## Si(OH)<sub>3</sub>-NH<sub>2</sub> + HF reaction in water (Si–N bond breaking, silicon nitride cluster model), 1 further explicit water, etchant at 1 mol/L, associative path
ωB97M-V/SMD//B3LYP-D4 results
remark: this method missed its lab check; another of the molecules may react from a side branch more easily; ωB97M-V's Si-N barriers are far below those from measured etch rates
ΔG‡ at 25 °C (maximum rise in G from the reactants or any prior minimum): 31.1 kJ/mol
log10 of the pseudo-first-order Eyring rate constant per bond in s⁻¹ at 25 °C and 1 mol/L etchant: 7.3
log_10 of the per-bond second-order Eyring rate constant (M⁻¹ s⁻¹) at 25 °C in the dilute limit: 7.3